monoclinic CoNbO$_4$ (P2/c)
functional: r2SCAN+U
E$_f$: -2.20 eV per atom

LaPtP (I41md)
functional: DFT (r2SCAN)
E$_f$: -1.55 eV per atom